Compound	Space group	System	Functional	Remark	Substitutional energy [eV]
4Hb-TaS2	P63/mmc	Pt substituting for Ta (site 1 of 2), 1 in 12	r2SCAN+rVV10+SOC	doubtful: it includes the strain energy of another functional's geometry	3.03